Simulation summary

Q: What does r2SCAN+rVV10 give for cubic AlSb?
A: The largest acousto-optic figure of merit for longitudinal sound is 34.28 10⁻¹⁵ s³/kg, the largest Brillouin figure n⁷p²/ρv is 129 10⁻⁹ m² s/kg, the change of the mean refractive index with pressure is -15.80 10⁻³ per GPa and the largest stress-optic coefficient is 31.3 per TPa.

Task: estimate the r2SCAN+rVV10 result for potassium sulfide (K2S5) [P2_12_12_1, No. 19].
Answer: largest acousto-optic figure of merit for longitudinal sound 124.88 10⁻¹⁵ s³/kg, largest Brillouin figure n⁷p²/ρv 2060.8 10⁻⁹ m² s/kg, change of the mean refractive index with pressure 71.47 10⁻³ per GPa and largest stress-optic coefficient 45.2 per TPa

Task: estimate the r2SCAN+rVV10 result for cadmium scandium oxide (CdSc2O4) [Fd-3m, No. 227].
Answer: largest acousto-optic figure of merit for longitudinal sound 1.00 10⁻¹⁵ s³/kg, largest Brillouin figure n⁷p²/ρv 26.4 10⁻⁹ m² s/kg, change of the mean refractive index with pressure -0.56 10⁻³ per GPa and largest stress-optic coefficient 5.85 per TPa

Q: What does r2SCAN+rVV10 give for alpha-VAg3O4?
A: The largest acousto-optic figure of merit for longitudinal sound is 52.09 10⁻¹⁵ s³/kg, the largest Brillouin figure n⁷p²/ρv is 1489.7 10⁻⁹ m² s/kg, the change of the mean refractive index with pressure is 22.31 10⁻³ per GPa and the largest stress-optic coefficient is 29.6 per TPa.